Formula & Symmetry & System & Theory & Remark & Result \\
\hline
an O vacancy with added F near the interface of amorphous Al2O3 on amorphous SiO2 & - & 0.5 Å into the amorphous Al2O3 from interface 2 & r2SCAN & one site in one model; includes a wider rearrangement of the stack; a lower structure may be missing; not checked against measurements & F binding energy with E$_{F}$ at the valence band edge of a-Al$_{2}$O$_{3}$ (free-atom reference, positive = bound) 4.33 eV; fluorine binding energy (positive when bound, relative to the free atom) for a midgap Fermi level in amorphous Al$_{2}$O$_{3}$ 6.52 eV \\
the reaction 5 Al(CH3CH(CH2)CH3)3(g) + Ni(tmeda)Cl2(g) → NiAl3(s) + 2 AlCl(g) + 11 CH3C(CH2)CH3(g) + 6 CH3CCH(g) + C2H2(g) + 2 HCN(g) + 35/2 H2(g) & - & tmeda: tetramethylethylenediamine & RPBE//rev-vdW-DF2 & this method missed its lab check, putting depositions too far uphill & electronic energy change of the reaction, ΔE 25.18 eV; Gibbs reaction energy at 200 °C, all gases at 1 bar each -3.33 eV; Gibbs reaction energy at 300 °C, all gases at 1 bar each -8.24 eV; Gibbs reaction energy at 400 °C, all gases at 1 bar each -13.17 eV \\
bare MgO(100) surface & - & ordered monolayer of the sulfonic acid C10H5F17O3S (R-SO3H → RSO3* + H*, R = 1H,1H,2H,2H-perfluorodecyl, H* on a surface anion), packing density 3.25 molecules/nm², 2 per supercell & rev-vdW-DF2 & this kind of calculation missed its lab check; such tilts were far too large & tail tilt ⟨θ⟩ from the surface normal 34.5 deg \\
unsupported 6-cation-layer HfO$_{2}$ ($\bar{1}$11) slab cleaved from the monoclinic P21/c phase & - & 2 H$_{2}$O adsorbed on each face and 2 Al for Hf with 1 V_O, all per 44 Å² cell, dopants in the subsurface (second) cation layer & r2SCAN+rVV10 & not checked against measurements; sensitive to the arrangement of H; the k-mesh can miss a band edge & IP (surface near the dopants) 6.09 eV; IE (face away from the dopants) 6.48 eV; depth of the conduction band minimum below the vacuum level of the face near the dopants 1.42 eV; electron affinity (EA) at the face farther from the dopants 1.81 eV; calculated band gap E$_{g}$ (counting any surface states) 4.67 eV \\
α-cristobalite-type SiO$_{2}$(101) with a surface OCH$_{3}$ concentration of 4.9 × 10¹⁸ m⁻² & - & In atom (in C2H6In; bonded to 2 C, and to O of the surface) of reacted InMe3 (split into C2H6In (on O) and C2H6 (with CH3 from the slab, with no bond to the surface)), surface coverage 0.61 nm⁻² & r2SCAN+rVV10 & other products may be lower & d$_{min}$(In–C) 2.15 angstrom; longest In–C bond length 2.16 angstrom; adsorbate–surface In–O bond length 2.07 angstrom; z − z(top heavy atom of the adsorbate-free surface) 0.3 angstrom \\
an N vacancy near the interface of SiO2 on GaN(1-100) & - & 1.8 Å into the GaN from interface 2, at a site bonded to 4 Ga & TASK & one site in one model; the defect moves or rebonds away from this site; a charge may be bound only by the small cell; the same calculation in HSE06 missed its lab check & Fermi level position above the GaN VBM where the stable charge state changes between +3 and +1 0.74 eV \\
hydroxylated (0001) surface of hexagonal La$_{2}$O$_{3}$ with 10.0 OH groups per nm² & - & surface O atom (bonded to H and 3 La; donating an H bond to O; 0.8 Å below the adsorbate-free surface's top heavy atom) beside reacted HCOOH (split into CHO2 (on La) and H (on O)), surface coverage 0.83 nm⁻² & r2SCAN+rVV10 & one of several forms of this termination; the surface is metastable, as it has a lower form; other products may be lower & bonded O–H distance 1.00 angstrom; d$_{min}$(O–La) 2.41 angstrom; longest O–La bond length 2.51 angstrom; H···O distance as donor D in D–H···O 1.67 angstrom \\
reaction MoH2Cp2* + H* → MoH2(Cp)* + CpH* on Si-terminated tetragonal MoSi2(112) precovered with 7.3 H per nm² & - & periodic surface cell of 1.65 square nanometres & rev-vdW-DF2 & this method missed its lab check on clean surfaces' barriers; the surface itself rearranges; the path may rise further; only an estimate, as no saddle converged & activation energy E$_{a}$ (reference: reactants adsorbed separately) 1.62 eV \\
pristine (001) facet of m-HfO$_{2}$ & - & surface Hf atom (bonded to 5 O and H; 0.9 Å below the adsorbate-free surface's top heavy atom) beside intact adsorbed GeH4, surface coverage 0.95 nm⁻² & HSE06 ΔSCF on r2SCAN+rVV10 geometries & its lab check passed, but had no case like this; the surface is metastable, as it has a lower form; at best metastable, as a reacted form is lower; less sure for a transition metal in a compound & Hf 4f7/2 chemical shift referenced to the substrate's own Hf 4f7/2 line 0.02 eV \\
tetragonal Ti$_{2}$N & No. 136 & one Cl atom captured by the Ti monovacancy, Cl neighboring 5 Ti and 4 N, vacancy creation included, reference states: Cl$_{2}$(g) for added Cl, elemental titanium for removed Ti & PBEsol on rescaled r2SCAN geometries & not checked against measurements & energy of solution ΔE$_{sol}$ (ZPE not included) 2.94 eV; E$_{sol}$ incl. r2SCAN ZPE 2.98 eV \\
cubic Y2O3 & Ia-3 & Al on Y's site next to Ca on Y's site, charge 0, spin 1/2, on the Y site with 6 O at a mean 2.28 Å and the Y site with 6 O at a mean 2.28 Å, about C1 symmetry, nucleus: Y with 6 O at 2.23 to 2.38 Å, 2.28 Å from the atom with the most spin & DD-PBE0 on HSE06 geometries & a lower, rearranged state exists; the isotropic part lacks core polarization & isotropic hyperfine constant a of yttrium-89 6.86 MHz; A$_{dip}$(⁸⁹Y) (A∥ = A$_{iso}$ + 2A_dip) 0.10 MHz \\
Ni solute at the Σ13(320)[001] symmetric tilt grain boundary of fcc Cu & - & taking the place of copper atoms, 4.34 solute atoms per square nanometre & r2SCAN + Landauer transport & this method missed its lab check on pure metals' clean boundaries; the solute hardly binds there; the solute's site lies off the boundary plane; may not be converged & solute-induced increase in specific grain boundary resistance 0.072 fΩ m²; resistance-area product 0.189 fΩ m²; mean electron reflection probability 18.1 %; area-normalized Landauer conductance 0.9545 ×10¹⁵ S/m² \\
thermal ALD recipe for Mo$_{5}$Si$_{3}$ on silicon-terminated Mo$_{5}$Si$_{3}$(110) with Mo(N(CH$_{3}$)$_{2}$)4 dosed before SiH$_{3}$CH$_{3}$ & - & doses: 10 Pa for 2 s then 100 Pa for 10 s, with 5 s purges & a mean-field microkinetic model on r2SCAN+rVV10//rev-vdW-DF2 (worse than guessing on published processes) & this model missed its lab check; growth from the precursor alone may be false; the model has no sink for the precursor's carbon, so any that stays limits growth; saturation is unsure, as dense layers rebuild the surface; no growth of Mo5Si3, with solid C favoured; that may be false, as this functional puts deposition too far uphill; not yet steady & net Mo GPC at 200 °C 0.0092 atoms/nm²; net Si GPC at 200 °C 0.029 atoms/nm² \\
reaction Al(acac)(CH3)* → Al(acac)* + CH3* on Al/Cu-terminated θ-CuAl2(101) & - & acac: acetylacetonate & rev-vdW-DF2 & this method puts whole depositions too far uphill & ΔE$_{rxn}$ (species adsorbed separately) 0.75 eV \\
InP & - & (P$_{\mathrm{In}}$ + Si$_{\mathrm{In}}$) complex, charge +2, spin 1/2, about Cs symmetry, nucleus: In with 4 P at 2.54 to 2.63 Å, 6.7 Å from the atom with the most spin & HSE06 & the isotropic part lacks core polarization & A(¹¹⁵In) principal value (smallest in magnitude) 111 MHz; principal ¹¹⁵In hyperfine coupling constant of intermediate magnitude 113 MHz; A(¹¹⁵In) principal value (largest in magnitude) 149 MHz \\
near-interface O vacancy in interface model 2 of GeO$_{2}$ on Ge(001) & - & 1.5 Å into the Ge from interface 1, total charge 0, reaction: Ge-Ge + H2 → Ge-H + H-Ge & RPBE + transition-state theory with a kT/h prefactor & one path at one site in one model; not checked against measurements & log10 of the ZPE-corrected forward rate constant in s⁻¹ at 125 °C -17.9; log10 of the ZPE-corrected forward rate constant in s⁻¹ at 400 °C -5.1 \\
β-Si$_{3}$N$_{4}$(0001) (NH$_{2}$: 6.0 nm⁻², NH: 6.0 nm⁻²) & - & band of the twist of NH2 bonded to Hf and Si (mixed with the rock of NH2 bonded to Hf and Si; the lower in wavenumber of 2 such; one mode per cell) at the reacting site before the step N-HfCl2(NH2)* + NH3 → N-HfCl(NH2)2* + HCl (earlier: HfCl4 binds at N-H and loses Cl as HCl, then NH3 replaces the grafted group's Cl with NH2, releasing HCl), slab model with a cell area of 1.5 nm² & r2SCAN+rVV10 & not checked against measurements & out-of-plane IR intensity per cell 0.6 km/mol \\
Ga$_{2}$O$_{3}$ with an amorphous structure & - & Ga atom (bonded to 4 O; 3.86 Å from the defect) at interstitial H (charge -1; as a hydroxyl; nearest metals Ga at 2.5 Å, Ga at 2.5 Å, Ga at 2.7 Å, Ga at 2.9 Å and Ga at 3.1 Å) & r2SCAN & not checked against measurements; a learned potential made the glass; metals trap two of the electrons; without the cell's charged background, about 0.2 eV higher per unit of positive charge; with the core hole its sign may differ & initial-state Ga 1s core-level shift (CLS) from the mean Ga binding energy in the defect-free film 0.04 eV; initial-state Ga 1s core-level shift (CLS) from the same atom's binding energy in the pristine structure -0.08 eV \\
surface reaction N(CH$_{3}$)$_{2}$_ad → CH$_{3}$NCH$_{2}$_ad + H_ad on Al-terminated Al$_{3}$Ti(110) in the presence of 11.4 coadsorbed C per nm² & - & periodic surface cell of 1.4 square nanometres & RPBE//rev-vdW-DF2 & the surface itself rearranges; the barrier may be too high, as the path starts above the reactants' lowest state; may include a further rebuilding of the surface & reverse activation barrier from the separately adsorbed products 0.57 eV \\
monoclinic ZrO2 & P21/c & La on Zr's site next to a vacancy of O, charge 0, spin 1/2, on the O site with 3 Zr at a mean 2.09 Å, about C1 symmetry & PBEsol on HSE06 geometries & - & total lanthanum spin population 0.18 electrons; total oxygen spin population 0.30 electrons; total zirconium spin population 0.52 electrons \\
GaAs & - & Pt$_{\mathrm{Ga}}$, charge -2, spin 1/2, about Cs symmetry, nucleus: As with 4 Ga at 2.45 to 2.48 Å, 6.26 Å from the atom with the most spin, mean of 2 alike & DD-PBE0 on HSE06 geometries & - & C$_{Q}$(⁷⁵As) -10.4 MHz; spin density integrated over the atom's Voronoi cell 0.025 electrons \\
amorphous In-Ga-Zn-O (In:Ga:Zn = 1:2:1) & - & Ga atom (bonded to 4 O; 3.46 Å from the defect) at interstitial H (charge -1; as H on metal; nearest metals Zn at 1.6 Å, Zn at 1.8 Å, Zn at 2.9 Å, In at 3.3 Å and Ga at 3.5 Å) & r2SCAN & not checked against measurements; a learned potential made the glass; usually not the lowest form at this charge; includes a lasting rearrangement of the glass; without the cell's charged background, about 0.2 eV higher per unit of positive charge; with the core hole its sign may differ & initial-state Ga 1s core-level shift (CLS) from the mean Ga binding energy in the defect-free film 0.46 eV; initial-state Ga 1s core-level shift (CLS) from the same atom's binding energy in the pristine structure -0.06 eV \\
clean Al-adatom AlN(0001)-(2×2) surface & - & reaction N2H4(g) → NH2* + NH2* (dissociative adsorption; NH2 goes to the Al adatom and NH2 to the Al rest atom) at an adatom and the nearest rest atom (bare Al and bare Al), 1.00 nm² simulation cell & rev-vdW-DF2//r2SCAN+rVV10 & not checked against measurements; an electron probably moves on adsorption; the surface has already gained unpaired spins & adsorption energy prior to reaction, negative for binding -1.81 eV \\
HfZrO$_{4}$ & No. 65 & Mn$_{\mathrm{Hf}}$ & r2SCAN & this charge state isn't settled & net atomic charge of Mn from Bader analysis, defect charge state +3 2.14 e; net atomic charge of Mn from Bader analysis, defect charge state 0 2.04 e; net atomic charge of Mn from Bader analysis, defect charge state -1 1.87 e; net atomic charge of Mn from Bader analysis, defect charge state -2 1.57 e \\